DFT results

At the rev-vdW-DF2//r²SCAN+rVV10 level, Ge(100)-(2×1) whose dimer atoms each bear one H, after 3.1 O per nm² have adsorbed (1.28 nm² surface cell) (remark: a rebuilt layer, which a real surface needn't reach; r2SCAN+rVV10 missed its lab check on level shifts) shows a change in vacuum level on surface modification, aligned to the potential in the slab interior of 0.19 eV.

At the HISS level, Co incorporated on the Mg sublattice (Co_Mg) in rocksalt MgO (total magnetic moment 0 μB for q = +1 and 1 μB for q = 0, metastable configuration at q = 0) (remark: the spin is unsure; a lower electronic state was found; such values missed their lab check) shows a relaxation energy in charge state +1, from the equilibrium geometry of charge state 0 of 1.66 eV, a dimensionless Huang–Rhys coupling constant S for the defect relaxing in charge state +1 from its charge 0 geometry of 22, an effective phonon frequency ħΩ for charge state +1 in the +1/0 configuration coordinate diagram of 71 meV, a relaxation energy in charge state 0, from the equilibrium geometry of charge state +1 of 1.82 eV, a dimensionless Huang–Rhys coupling constant S for the defect relaxing in charge state 0 from its charge +1 geometry of 24 and an effective phonon frequency ħΩ for charge state 0 in the +1/0 configuration coordinate diagram of 71 meV.

According to DD-r²SCAN, Al on Si's site next to a vacancy of Si in 4H-SiC in P63mc (on the hexagonal site of Si and the quasi-cubic site of Si, net spin 2 μB at charge -1 and 3 μB at charge -2) (remark: the same atoms are lower as another defect; the spin is unsure; may be a broken-symmetry spin state; the pair isn't bound at some charges; such values missed their lab check) has a relaxation energy in charge state -1, from the equilibrium geometry of charge state -2 of 0.24 eV, a dimensionless Huang–Rhys coupling constant S for the defect relaxing in charge state -1 from its charge -2 geometry of 3.5, an effective phonon frequency ħΩ for charge state -1 in the -1/-2 configuration coordinate diagram of 55 meV, a relaxation energy in charge state -2, from the equilibrium geometry of charge state -1 of 0.24 eV, a dimensionless Huang–Rhys coupling constant S for the defect relaxing in charge state -2 from its charge -1 geometry of 3.5 and an effective phonon frequency ħΩ for charge state -2 in the -1/-2 configuration coordinate diagram of 55 meV.

According to rev-vdW-DF2, adsorbed atomic Cu on the Al-terminated (001) surface of θ-phase CuAl2 with a preadsorbed H coverage of 19.2 nm⁻² (surface cell area 1.46 nm²) (remark: this method missed its lab check on clean surfaces) has a formation energy referenced to solid Cu of -0.20 eV.